Calculated properties

m-HfO2, Mo on the Hf site, charge -1, spin 3/2, about C1 symmetry, nucleus: Mo with 6 O at 2.02 to 2.24 Å, part of the defect and with the most spin by PBEsol on HSE06 geometries (remark: transition-metal guests' couplings missed their lab check; the orbital term is left out, and may be large) -> isotropic ⁹⁵Mo hyperfine coupling a 63.0 MHz, axial ⁹⁵Mo hyperfine coupling b (A∥ = a + 2b) -2.35 MHz